Computed values

crystal  space group  theory  remark  highest-frequency Γ mode without LO–TO splitting [cm⁻¹]
trigonal CuNiBa6  P-31c  PBEsol  without LO-TO splitting  111
triclinic NaBH3  P-1  PBEsol  without LO-TO splitting  2250
tetragonal MnMg3O4  I4/mmm  rigid-ion Morse (force field)  not the ground state; without LO-TO splitting  630
rhombohedral AlGa3P3Sb  R3m  PBEsol  without LO-TO splitting  426
trigonal Sn2HfSc3C2  P3m1  PET-MAD-S 1.6 (machine-learned potential)  without LO-TO splitting  521
tetragonal Zn2CdMg2Se5  I-4m2  PET-OMat-S (machine-learned potential)  without LO-TO splitting  321
cubic W3Nb  Fm-3m  PBEsol  without LO-TO splitting  246
tetragonal InPtY2  P4/mmm  PET-OMat-S (machine-learned potential)  without LO-TO splitting  185
monoclinic La6PS5  C2/m  PET-MAD-S 1.6 (machine-learned potential)  without LO-TO splitting  270
Nb10Mo  C2/m  PBEsol  without LO-TO splitting  222
rhombohedral AgW6  R-3  EAM (force field)  without LO-TO splitting  208
tetragonal AgNiCaGe  P4/nmm  PET-OMat-S (machine-learned potential)  without LO-TO splitting  251